DFT results

1. monoclinic zirconia, Ge_Zr-N_O pair, charge 0, spin 1/2, on the O site with 3 Zr at a mean 2.09 Å, about C1 symmetry, nucleus: Zr with 6 O at 2.05 to 2.31 Å and 1 N at 2.25 Å, 2.25 Å from the atom with the most spin: r2SCAN on HSE06 geometries (remark: this charge is never the stable one) quadrupole coupling eQVzz/h of ⁹¹Zr -27.8 MHz, net spin on the atom (in its Voronoi cell) -0.011 electrons
2. HfZrO4 (HZO) [Pc], Ti_Hf-Y_Hf pair, polar orthorhombic phase, Hf and Zr in alternate (001) planes, charge 0, spin 1/2, about C1 symmetry, nucleus: Zr with 7 O at 2.03 to 2.25 Å, 3.18 Å from the atom with the most spin: PBEsol on HSE06 geometries (remark: not checked against measurements; a lower, rearranged state exists) quadrupole coupling eQVzz/h of ⁹¹Zr -31.1 MHz
3. cubic yttrium oxide, Ge_Y-Zr_Y pair, charge +1, spin 1/2, on the Y site with 6 O at a mean 2.28 Å and the Y site with 6 O at a mean 2.28 Å, about C1 symmetry, nucleus: Zr with 6 O at 2.00 to 2.21 Å, part of the defect, 3.87 Å from the atom with the most spin: DD-PBE0 on HSE06 geometries (remark: this charge is never the stable one) quadrupole coupling eQVzz/h of ⁹¹Zr -43.3 MHz, net spin on the atom (in its Voronoi cell) 0.005 electrons
4. alpha-quartz silica, C_Si-Zr_Si pair, charge +1, spin 1/2, about C1 symmetry, nucleus: Zr with 4 O at 1.90 to 2.07 Å, part of the defect, 2.98 Å from the atom with the most spin: PBEsol on HSE06 geometries quadrupole coupling eQVzz/h of ⁹¹Zr 28.4 MHz, net spin on the atom (in its Voronoi cell) -0.002 electrons
5. HfO2 (hafnium oxide) [Pca21], Zr_Hf-v_O pair, charge +1, spin 1/2, on the O site with 3 Hf at a mean 2.10 Å, about C1 symmetry, nucleus: Zr with 6 O at 2.11 to 2.21 Å, part of the defect and with the most spin: DD-PBE0 on HSE06 geometries (remark: the electron may be partly the host's own) quadrupole coupling eQVzz/h of ⁹¹Zr -57.1 MHz, net spin on the atom (in its Voronoi cell) 0.279 electrons
6. corundum (alumina), Cl_O-Zr_Al pair, charge +1, spin 1/2, about C1 symmetry, nucleus: Zr with 5 O at 2.01 to 2.27 Å and 1 Cl at 2.39 Å, part of the defect and with the most spin: HSE06 (remark: not checked against measurements) quadrupole coupling eQVzz/h of ⁹¹Zr -72.6 MHz, field-gradient asymmetry η 0.47
7. wurtzite AlN [P63mc], Ti on Al's site next to Zr on Al's site, charge 0, spin 1, about Cs symmetry, nucleus: Zr with 5 N at 2.03 to 2.70 Å, part of the defect, 2.81 Å from the atom with the most spin: r2SCAN on HSE06 geometries (remark: not checked against measurements; the ground state is unsure; the sign means little, as η is near 1) quadrupole coupling eQVzz/h of ⁹¹Zr 32.1 MHz
8. ZrSiO4 (zirconium silicate) [I41/amd], F_O-v_O pair, charge 0, spin 1/2, about Cs symmetry, nucleus: Zr with 7 O at 2.08 to 2.29 Å and 1 F at 2.09 Å, 4.37 Å from the atom with the most spin: DD-PBE0 on HSE06 geometries (remark: not checked against measurements; this charge is never the stable one) quadrupole coupling eQVzz/h of ⁹¹Zr -20.4 MHz